Simulation summary

At the PBEsol level, a CsCl-type cobalt aluminide(110) slab (10.0 Å film) shows a ⟨dNN⟩ of 2.415 Å, a slab thickness d between the centres of the outermost atoms of 8.203 Å and a minimum nearest-neighbour distance of 2.373 Å.
According to PBEsol, the (001) facet of OsSe2 (osmium diselenide) in Pa-3 (11.9 Å film) has a surface energy γ of 1.4 J/m2.
At the PBE level, PbSn2Ge8Si3 in Cm shows a crystal density of 5.103 g/cm3, a ⟨dNN⟩ of 2.504 Å, a lattice parameter a of 13.85 Å, a lattice parameter b of 4.137 Å, a c-axis length of 12.68 Å and an angle β between the conventional lattice vectors a and c of 96.11 °.
According to HSEsol, substitutional germanium on the gallium site (Ge_{Ga}) (site 4 of 4) in Ga2InN3 in P3m1 (25% Ge) has a computed widest band gap in the vicinity of the Fermi level of 0.383 eV and a computed electronic gap between occupied and empty levels of 0.000 eV.
According to PET-MAD-S 1.6 (machine-learned potential), W2ThLaB8 in Amm2 has a bulk modulus B of 201 GPa.
According to rev-vdW-DF2, MoPI in P63mc has a DOS within ~0.2 eV of EF of 0.293 states/eV per atom.
According to SevenNet-0 (machine-learned potential), a neutral vacant oxygen site (Va_{O}) (4-fold site) in Al3YO6 in R3 (40-atom cell, from the pure elements) has an energy of formation of 7.2 eV.
At the PBE level, a neutral zinc-on-magnesium antisite defect (Zn_{Mg}) (site 2 of 3) in ZnCdMg6O8 in P4/mmm (32-atom cell, from the pure elements) shows an energy of formation of 2.8 eV.
At the MS2 level, a rock-salt zinc oxide(001) slab (6.4 Å film) shows a computed energy band gap of 0.8 eV. In the lab, bulk ZnO (P63mc) shows a band gap of 3.2 eV (300 K).
According to PBEsol, a rock-salt tantalum carbide(110) slab in Fm-3m (12.6 Å film) has a work function φ of 4.1 eV. Experiment gives TaC (Fm-3m) a work function of 3.7 eV (approximate, in vacuum).
According to HSE06@PBE, a neutral aluminum-on-gallium antisite defect (Al_{Ga}) (site 1 of 2) in AlGaInN3 in P3m1 (36-atom cell) has a computed widest band gap in the vicinity of the Fermi level of 1.942 eV and a computed electronic gap between occupied and empty levels of 1.942 eV.
According to PBE, Al2LuY3O9 in P31m has a ΔEf of -3.2 eV per atom.
According to r2SCAN, a TiNbO4(010) slab in Cmmm (6.8 Å film) has a surface energy γ of 0.7 J/m2.
At the EAM (force field) level, the (010) surface of TiTaW2 in Cmm2 (6.8 Å film) shows a surface energy γ of 2.1 J/m2.
At the GLLB-SC level, an orthorhombic zinc silicon nitride(100) slab (13.1 Å film) shows a computed energy band gap of 4.1 eV.
At the PET-OMat-S (machine-learned potential) level, the (0001) facet of Te (tellurium) in P3121 (4.0 Å film) shows a surface energy γ of 0.3 J/m2.
According to LDA (VWN), ε-SnAg3 in Pmmn has a DOS within ~0.2 eV of EF of 0.275 states/eV per atom.
According to LDA, the (001) surface of HfGe2 in Cmcm (9.3 Å film) has a computed energy band gap of 0.0 eV. Measurements on bulk HfGe2 (Cmcm) find a band gap of 0 eV (a metal, no gap).
According to HSE06, Ga3In3As5P in Cm has a computed energy band gap of 0.6 eV.
At the PBEsol level, a neutral Si vacancy in GeSi2O6 in C2 (36-atom cell) shows a maximum local spin moment of 0.775 μB.
At the PBEsol level, a SrSiN2(010) slab in P21/c (7.3 Å film) shows a ⟨dNN⟩ of 1.889 Å, a slab thickness d between the centres of the outermost atoms of 5.846 Å and a minimum nearest-neighbour distance of 1.641 Å.
At the r2SCAN level, substitutional zinc on the platinum site (Zn_{Pt}) in InCuAgPt in Pmmm (25% Zn) shows a lattice parameter a of 4.072 Å, a lattice parameter b of 3.844 Å, a c-axis length of 4.140 Å, an average distance from the dopant site to its 12 nearest neighbors of 2.843 Å and a change in average atomic volume of 0.460 %.
At the r2SCAN level, SnGe in P-3m1 shows a DOS within ~0.4 eV of EF of 0.181 states/eV per atom.
At the r2SCAN level, a neutral vacant nickel site (Va_{Ni}) (site 1 of 2) in Ni3CoSi8 in Pmmm (24-atom cell) shows a DOS within ~0.4 eV of EF of 0.213 states/eV per atom.